Formula & Symmetry & System & Theory & Remark & Result \\
\hline
amorphous mixed oxide of indium, gallium and zinc in the atomic proportions 5:1:6 & - & O atom (of those within 4 Å) whose 1s level changes most at an O vacancy (charge 0) & LAK with a full core hole on r²SCAN geometries & such values missed their lab check; a learned potential made the glass; some sites may ionize in a larger cell; some sites include a lasting rearrangement of the glass & onset of the O K-edge absorption (where the cross-section reaches 0.25 Mb, with 1 eV broadening, calibrated to ZnO's measured peak, mean over the 5 sites where it's bonded to 1 In and 3 Zn) 531.61 eV; centroid of the O K-edge absorption (over 528 to 548 eV, with 1 eV broadening, calibrated to ZnO's measured peak, mean over 26 sites) 538.34 eV; centroid of the O K-edge absorption (over 528 to 548 eV, with 1 eV broadening, calibrated to ZnO's measured peak, lowest of 26 sites) 537.80 eV; centroid of the O K-edge absorption (over 528 to 548 eV, with 1 eV broadening, calibrated to ZnO's measured peak, highest of 26 sites) 538.76 eV; scatter (1σ) of the centroid of the O K-edge absorption (over 26 sites) 0.23 eV; centroid of the O K-edge absorption (over 528 to 548 eV, with 1 eV broadening, calibrated to ZnO's measured peak, mean over the 3 sites where it's bonded to 1 Ga and 3 Zn) 538.50 eV \\
clean Si(001)-(2×1) capped with a single atomic layer of As & - & neutral Al atom on Si's site, lateral cell area of 2.36 nm² & r²SCAN+rVV10 & this method missed its lab check; includes a rearrangement of the surface & segregation energy from the ninth atomic layer to the third atomic layer (under a dimer row) (negative if favourable) 0.19 eV \\
non-defect Si-O bond near the interface of a-SiO2 covered by a-Y2O3 & - & 0.7 Å into the amorphous SiO2 from interface 1, total charge 0, reaction: Si-O + H2 → Si-H + H-O & r²SCAN+rVV10 & one path at one site in one model; may include a change elsewhere in the stack; not checked against measurements & forward barrier 1.30 eV; reverse barrier 1.39 eV; reaction energy (final less initial state) -0.09 eV \\
the aqueous cleavage of the Si-N bond of Si(NH2)2F-N(SiH3)2 (a cluster model of silicon nitride) by water (helped by H3PO4) & - & 3 further explicit waters, etchant at 1 mol/L, associative path & PBE0-D3(BJ)/SMD//B3LYP-D4 & this method missed its lab check; probably overstates the barrier, as another protonated group would leave first; counts from a minimum that may not be reached; ωB97M-V's Si-N barriers are far below those from measured etch rates & Gibbs energy barrier at 25 °C (largest rise from the reactants or any minimum reached first, even off the path) 37.8 kJ/mol; log10 of the Eyring rate per bond in s⁻¹ (25 °C, 1 mol/L of etchant) 6.2 \\
bixbyite Y2O3 & - & Cl_{O}, charge -1, spin 1, about C1 symmetry, nucleus: Y with 6 O at 2.23 to 2.38 Å, 3.47 Å from the atom with the most spin & hybrid DFT (HSE06) & hardly checked against measurements for such a metal; the orbital term is left out, and may be large; the isotropic part lacks core polarization & principal ⁸⁹Y hyperfine value (smallest in size) -7.17 MHz; principal ⁸⁹Y hyperfine value (middle in size) -7.50 MHz; principal ⁸⁹Y hyperfine value (largest in size) -11.1 MHz \\
a shorted capacitor of polar (Pca21) Hf0.5Zr0.5O2 (111) between Pt(111) electrodes & - & 6 cation planes thick, ordered alloy, fcc Pt strained to fit the film, abrupt single-domain model, polarization counted from cubic fluorite, with 1/2 O removed for each outermost cation at its top interface, polarized toward the top interface, at the interface that the polarization points away from & r²SCAN+rVV10 & not checked against measurements; an electrode reconstructed & areal density of contacts from the film's Zr to the electrode's Pt 8.8 per nm²; shortest length of contacts from the film's Zr to the electrode's Pt 3.11 Å; mean length of contacts from the film's Zr to the electrode's Pt 3.35 Å \\
reaction OH* → H* + O* on Al/Rh-terminated RhAl(110) precovered with 5.9 Al(CH3) per nm² & - & lateral cell area: 1.01 nm² & rev-vdW-DF2 & this method missed its lab check on clean surfaces' barriers; the layer rearranges into a higher form than its reference, and a lower one may exist; only an estimate, as no saddle converged & energy of the transition state less that on the clean surface, both relative to the gas 0.85 eV \\
amorphous GeS2 & - & reaction Ge-S + H2S → Ge-SH + H-S of one molecule with one Ge-S bond, at one 2.22 Å bond picked as typical, with the attacked Ge bonded to 4 S, and the leaving S to 2 Ge at an angle of 106° to the bond & PBE0-D3(BJ) on r²SCAN+rVV10 geometries & barely checked against measurements; a learned potential made the glass; probably about 0.2 eV too low, to judge by coupled cluster on molecules & transition-state energy (relative to the free gas and the empty glass) 1.03 eV; activation barrier (from the molecule's lowest state beside the bond) 1.56 eV \\
hydroxylated monoclinic HfO2(001) (bridging OH density 7.6 nm⁻²) & - & band of the O-H stretch of hydrogen-bonded OH bonded to two Hf (the lower in wavenumber of 2 such; one mode per cell) at the reacting site after the step O-H* + (O)2HfCl2* → (O)3HfCl* + HCl (earlier: HfCl4 binds at O-H and loses Cl as HCl, then the grafted group loses Cl as HCl to another O-H; one surface proton had also moved), A_cell = 1.1 nm² & DFT (PBEsol) & not checked against measurements; the product may have lower forms & infrared intensity (per cell, field normal to the surface) 3.9 km/mol \\
zinc-blende InP & F-43m & B on In's site next to interstitial H, charge 0, spin 1/2, about C3v symmetry, nucleus: In with 4 P at 2.55 to 2.56 Å, 6.29 Å from the atom with the most spin, mean of 3 alike & hybrid DFT (HSE06) & this charge is never the stable one & net spin on the atom (in its Voronoi cell) 0.006 electrons; net s spin on the atom (in its PAW sphere) 0.001 electrons; net p spin on the atom (in its PAW sphere) 0.005 electrons; net d spin on the atom (in its PAW sphere) 0.001 electrons \\
loss of one H atom from adsorbed CH3CH(CH3)CH3 to the Al/Ru-terminated RuAl(110) surface, leaving CH3C(CH3)CH3* and H* & - & - & rev-vdW-DF2 & - & C-H distance in the transition state (breaking bond) 1.59 Å; magnitude of the transition state's imaginary frequency (rigid slab) 877 cm-1; net Bader charge on the adsorbate in the transition state -0.19 e; zero-point correction to the forward barrier -0.15 eV \\
zircon-type HfSiO4 & - & V_{Si}, charge +2, spin 2, about Cs symmetry, nucleus: Hf with 8 O at 2.06 to 2.30 Å, 4.68 Å from the atom with the most spin & hybrid DFT (HSE06) & a lower, rearranged state exists; the state is in doubt & net spin on the atom (in its Voronoi cell) -0.019 electrons; net s spin on the atom (in its PAW sphere) -0.001 electrons; net p spin on the atom (in its PAW sphere) -0.001 electrons; net d spin on the atom (in its PAW sphere) -0.018 electrons \\
amorphous In-Ga oxide (In:Ga = 3:1) & - & O atom (bonded to 4 In; 2.70 Å from the defect) at interstitial H (charge -1; as H on metal; nearest metals In at 1.7 Å, In at 2.0 Å, In at 3.0 Å, In at 3.3 Å and In at 3.4 Å) & DFT (r2SCAN) & such values missed their lab check; a learned potential made the glass; usually not the lowest form at this charge & quadrupole coupling C_Q of ¹⁷O -3.11 MHz; field-gradient asymmetry η 0.57 \\
amorphous In-Ga-Zn oxide (In:Ga:Zn = 4:1:1) & - & O atom (bonded to 3 In and 1 Zn; 3.04 Å from the defect) at interstitial H (charge -1; as H on metal; nearest metals Zn at 1.8 Å, In at 1.8 Å, Zn at 3.2 Å, Ga at 3.4 Å and Ga at 3.7 Å) & LAK on r²SCAN geometries & such values missed their lab check; a learned potential made the glass; usually not the lowest form at this charge; includes a lasting rearrangement of the glass & quadrupole coupling C_Q of ¹⁷O -3.43 MHz \\
hexagonal GeO2 & - & nearest-neighbor N_{O}–Y_{Ge} pair, charge 0, spin 1, about C1 symmetry, nucleus: Ge with 3 O at 1.74 Å and 1 N at 1.87 Å, 1.87 Å from the atom with the most spin & hybrid DFT (HSE06) & - & quadrupole coupling eQVzz/h of ⁷³Ge -13.5 MHz; field-gradient asymmetry η 0.66; net spin on the atom (in its Voronoi cell) 0.005 electrons; net s spin on the atom (in its PAW sphere) -0.013 electrons; net p spin on the atom (in its PAW sphere) -0.018 electrons; net d spin on the atom (in its PAW sphere) 0.015 electrons \\
2H-WS2 & P63/mmc & nearest-neighbor N_{S}–V_{S} pair, 2H polytype, at the measured lattice, charge -1, C1 symmetry, local vibrational mode: the highest of 4, mainly a stretch of W-N & DFT (r2SCAN) & - & harmonic wavenumber 617 cm-1; harmonic wavenumber (¹⁵N in place of ¹⁴N at the defect's N) 598 cm-1 \\